Computed values

At the LDA level, Hg6S3SeTe2 (#156) shows a density of 8.082 g/cm³, a mean distance to the nearest neighbour of 2.582 Å, a lattice constant a of 4.284 Å, a lattice constant c of 21.12 Å and a mean distance from the Hg site to its 4 nearest neighbours of 2.634 Å.
According to PET-OMat-S (machine-learned potential), PtCoOSe (#160) (biaxially strained by -0.8% in the (0001) plane) has an energy relative to the unstrained cell of 1.022 meV/atom and a mean in-plane stress, positive in tension of -1.378 GPa.